1. CaLu2AlO [P4/mmm]: HSE12s bulk modulus 76 GPa
2. Al5N4P [No. 44]: r²SCAN formation energy -1.3 eV/atom
3. ordered Hf0.5Zr1.5P [No. 107], in the HfTi3P2 lattice: r2SCAN+SOC calculated band gap 0.0 eV
4. Sr2AgAuPSb [No. 8]: PET-OMAD-S (machine-learned potential) transverse speed of sound in a polycrystal 2.167 km/s, elastic Debye temperature 244.8 K
5. NaAlI4 [No. 82], in the CuAlI4 lattice: r²SCAN calculated smallest direct gap 4.214 eV
6. Heusler Co2MnGa [Fm-3m], -1% biaxial strain in the (111) plane: PET-OMat-S (machine-learned potential) volume 11 Å³/atom
7. Sc4P3S [Pm-3m]: r²SCAN longitudinal speed of sound in a polycrystal 7.718 km/s, transverse speed of sound in a polycrystal 4.645 km/s, elastic Debye temperature 577.8 K
8. ordered In0.5Al0.5N [No. 31], under uniaxial strain of +0.8% in the [010] direction: HLE16 calculated smallest direct gap 1.734 eV; vs expt.: In0.5Al0.5N (alloy, wurtzite, P63mc): optical gap 2.56 eV (film, sputtered on sapphire, degenerate n-type 10^20-10^21 cm-3, Burstein-Moss shifted)